First-principles data

At the r2SCAN on r2SCAN+rVV10 geometries level, a surface W atom (bonded to 10 W, and to 2 C of the adsorbate; 0.1 Å above the adsorbate-free surface's top heavy atom) beside intact adsorbed pyrrole on bare W(110) (coverage 0.88 per nm²) shows a Bader atomic charge q(W) in the electronic ground state of 0.25 e and a Bader charge on core-ionised W, counting the hole's positive charge of -0.32 e.